Simulation summary

- Co3FeNi2Pt2 in P-4m2, at 4 GPa: PBEsol+DMFT largest paramagnetic-state d-shell local moment at long times 2.432 Bohr magnetons, maximum short-time (τ = 0) d-shell moment 2.709 Bohr magnetons